Computed values

Formula & Case & Method & Remark & Result \\
\hline
β-Si3N4(0001) with 6.0 NH2 and 6.0 NH per nm² & band of the antisymmetric Si-N stretch of NH bonded to two Si (one mode per cell) at the reacting site before the step N-H* + MoCl5 → N-MoCl4* + HCl, 1.5 nm² cell & PBEsol & - & ⟨d⟩ of the stretching bonds 1.718 Å \\
Si(100)-(2×1) with 0.5 ML NH2 and 0.5 ML H (one of each on every dimer, NH2 all on one side of the row) & band of the symmetric N-H stretch of NH2 bonded to Si (3 modes per cell) at the reacting site before the step N-H* + SiMe3(NMe2) → N-SiMe3* + HNMe2, computational cell 1.2 nm² in area & PBEsol & - & ⟨d⟩ of the stretching bonds 1.024 Å \\
hydroxylated α-Al2O3(0001) with a bridging OH density of 15.3 nm⁻² & band of the Al-O stretch of OH bonded to two Al (mixed with the motion of the slab's own bonds; one mode per cell) at the reacting site after the step O-HfCl3* + H2O → O-HfCl2(OH)* + HCl (earlier: HfCl4 binds at O-H and loses Cl as HCl), computational cell 1.4 nm² in area & rev-vdW-DF2 & the product may have lower forms & ⟨d⟩ of the stretching bonds 1.811 Å \\
fluorinated rutile GeO2(110), with 5.6 terminal F and 5.6 bridging F per nm² & band of the Ge-F stretch of F bonded to Ge (6 modes per cell), 1.1 nm² cell & PBEsol & - & ⟨d⟩ of the stretching bonds 1.726 Å \\
hydroxylated monoclinic HfO2(-111) slab carrying 2.3 bridging and 2.3 terminal OH groups per square nanometer & band of the O-H stretch of hydrogen-bonded OH bonded to two Hf (one mode per cell) at the reacting site before the step Mo(CO)6 → Mo(CO)5* + CO, computational cell 1.3 nm² in area & PBEsol & - & ⟨d⟩ of the stretching bonds 1.030 Å \\
(101) surface of α-cristobalite SiO2 with 4.9 Q³ silanols/nm² & band of the C-C stretch of CH3 bonded to C (mixed with the rock of CH3 bonded to C; 2 modes per cell) at the reacting site after the step O-H* + Mo(NtBu)2(NMe2)2 → O-Mo(NtBu)2(NMe2)* + HNMe2, computational cell 1.6 nm² in area & PBEsol & the product may have lower forms & ⟨d⟩ of the stretching bonds 1.530 Å \\
clean Ru(0001) & band of the N-N stretch of NH2 bonded to N and Ru (mixed with the skeletal bend at Ru bonded to N and 9 Ru; one mode per cell) at the reacting site after the step N2H4 → NHNH2* + H* (N2H4 dissociates at a bond to H), computational cell 1.0 nm² in area & r²SCAN+rVV10 & the product may have lower forms & ⟨d⟩ of the stretching bonds 1.446 Å; interatomic force constant along the bond axis, from the Cartesian Hessian 16.9 eV/Å²; portion of the band attributable to the stated motion 70 % \\
diamond(111), with one H on each top C atom & band of the antisymmetric Si-C stretch of CH3 bonded to Si (mixed with the rock of CH3 bonded to Si; 2 modes per cell) at the reacting site after the step C-H* + SiMe3(NMe2) → C-SiMe3* + HNMe2, 0.9 nm² cell & rev-vdW-DF2 & the product may have lower forms & ⟨d⟩ of the stretching bonds 1.910 Å \\
clean 2×1-reconstructed Ge(001) surface & band of the symmetric Si-H stretch of SiH2 bonded to Ge and Si (one mode per cell) at the reacting site after the step Si2H6(g) → Si2H5* + H* (at neighbouring atoms of two dimers in one row (bare Ge and bare Ge)), computational cell 2.6 nm² in area & PBEsol & the product may have lower forms & ⟨d⟩ of the stretching bonds 1.502 Å \\
AlN(10-10) passivated with one NH2 group on every outermost Al and one H atom on every outermost N & band of the Al-N stretch of NH2 bonded to Al (mixed with the motion of the slab's own bonds; one mode per cell) at the reacting site after the step N-H* + HfCl4 → N-HfCl3* + HCl, computational cell 0.9 nm² in area & PBEsol & the product may have lower forms & ⟨d⟩ of the stretching bonds 1.829 Å \\
clean Si0.25Ge0.75(001)-2×1 & band of the Si-Si stretch of SiH2 bonded to two Si (mixed with the Si-Si stretch of SiH3 bonded to Si; motion of the slab's own bonds; one mode per cell) at the reacting site after the step Si2H6(g) → Si2H5* + H* (at the two atoms of one dimer (bare Si and bare Si)), computational cell 2.5 nm² in area & PBEsol & the product may have lower forms & ⟨d⟩ of the stretching bonds 2.342 Å \\
otherwise H-covered 4H-SiC(000-1) with bilayer steps & band of the Si-H stretch of SiH3 bonded to Si (the lower in wavenumber of 2 such; one mode per cell) at the reacting site after the step SiH4(g) → SiH3* + H* (at an atom of a step's edge and the lower terrace's nearest (bare Si and bare C); with very narrow terraces), 2.6 nm² cell & rev-vdW-DF2 & the product may have lower forms & ⟨d⟩ of the stretching bonds 1.506 Å \\
Si0.5Ge0.5(100), with OH on each dimer's Si and H on its Ge, on alternate sides of the row & band of the Si-O stretch of OH bonded to Si (mixed with the bend of OH bonded to Si; motion of the slab's own bonds; the lower in wavenumber of 2 such; 4 modes per cell), computational cell 1.2 nm² in area & rev-vdW-DF2 & one random arrangement of the alloy & ⟨d⟩ of the stretching bonds 1.678 Å \\